Calculated properties

r2SCAN on HSE06 geometries predicts that a Sc–vacancy defect pair (ScAl–VAl) in wurtzite aluminum nitride [P63mc] (charge 0, spin 3/2, about Cs symmetry, nucleus: Sc with 4 N at 2.00 to 2.11 Å, part of the defect, 4.44 Å from the atom with the most spin) (remark: transition-metal guests' couplings missed their lab check) has an isotropic ⁴⁵Sc hyperfine coupling a of -4.27 MHz and an axial ⁴⁵Sc hyperfine coupling b (A∥ = a + 2b) of 1.18 MHz.

PBEsol on HSE06 geometries predicts that a Li–Sc defect pair (LiGa–ScGa) in wurtzite gallium(III) nitride (charge 0, spin 1, about Cs symmetry, nucleus: Sc with 4 N at 2.02 to 2.11 Å, part of the defect, 4.61 Å from the atom with the most spin) (remark: transition-metal guests' couplings missed their lab check) has an isotropic ⁴⁵Sc hyperfine coupling a of 0.83 MHz and an axial ⁴⁵Sc hyperfine coupling b (A∥ = a + 2b) of 2.27 MHz.

PBEsol on HSE06 geometries predicts that a Sc–W defect pair (ScHf–WHf) in HZO (HfZrO4) [Pc] (polar orthorhombic phase, Hf and Zr in alternate (001) planes, charge 0, spin 1/2, about C1 symmetry, nucleus: Sc with 7 O at 2.06 to 2.49 Å, part of the defect, 3.57 Å from the atom with the most spin) (remark: transition-metal guests' couplings missed their lab check) has an isotropic ⁴⁵Sc hyperfine coupling a of -0.56 MHz and an axial ⁴⁵Sc hyperfine coupling b (A∥ = a + 2b) of 0.34 MHz.

DD-PBE0 on HSE06 geometries gives Sc on Hf's site in HfSiO4 [I41/amd] (charge +1, spin 1, about C1 symmetry, nucleus: Sc with 8 O at 2.05 to 2.77 Å, part of the defect, 2.29 Å from the atom with the most spin) (remark: transition-metal guests' couplings missed their lab check; a lower, rearranged state exists) an isotropic ⁴⁵Sc hyperfine coupling a of -7.91 MHz and an axial ⁴⁵Sc hyperfine coupling b (A∥ = a + 2b) of -0.40 MHz.

HSE06 predicts that a F–Sc defect pair (FO–ScHf) in monoclinic hafnia (charge -1, spin 1/2, on the O site with 3 Hf at a mean 2.08 Å, about C1 symmetry, nucleus: Sc with 6 O at 2.05 to 2.31 Å and 1 F at 2.19 Å, part of the defect, 4.21 Å from the atom with the most spin) (remark: transition-metal guests' couplings missed their lab check) has an isotropic ⁴⁵Sc hyperfine coupling a of -0.16 MHz and an axial ⁴⁵Sc hyperfine coupling b (A∥ = a + 2b) of -0.08 MHz.

HSE06 predicts that a Sc–Sc defect pair (ScSi–ScSi) in 4H-silicon carbide (4H polytype, charge -1, spin 1/2, on the quasi-cubic site of Si and the quasi-cubic site of Si, about C1 symmetry, nucleus: Sc with 4 C at 2.09 to 2.14 Å, part of the defect, 2.09 Å from the atom with the most spin) (remark: transition-metal guests' couplings missed their lab check) has an isotropic ⁴⁵Sc hyperfine coupling a of 32.2 MHz and an axial ⁴⁵Sc hyperfine coupling b (A∥ = a + 2b) of 28.4 MHz.

PBEsol on HSE06 geometries predicts that a Ga–Sc defect pair (GaMg–ScMg) in B1 magnesia (charge +1, spin 1/2, about C2v symmetry, nucleus: Sc with 6 O at 2.09 to 2.12 Å, part of the defect, 3.07 Å from the atom with the most spin) (remark: transition-metal guests' couplings missed their lab check; this charge is never the stable one) has an isotropic ⁴⁵Sc hyperfine coupling a of 10.1 MHz and an axial ⁴⁵Sc hyperfine coupling b (A∥ = a + 2b) of 0.51 MHz.